B on Ge's site in zinc-blende SiGe (space group F-43m) (an ordered alloy, charge -1, Td symmetry, atom: the defect's B, with 4 Si as neighbours) was studied in r2SCAN, where its single-atom spring constant k_max along the stiffest direction with all other atoms clamped equals 12.0 eV/Å², its on-site force constant along the intermediate principal axis (all other atoms fixed) equals 12.0 eV/Å² and its smallest eigenvalue of the on-site force-constant matrix with all other atoms held fixed equals 12.0 eV/Å².
gaseous Ru(CO)3(CNMe) (name: tricarbonyl(methyl isocyanide)ruthenium) was studied in ωB97X-D3(BJ), where its zero-point energy equals 1.983 eV.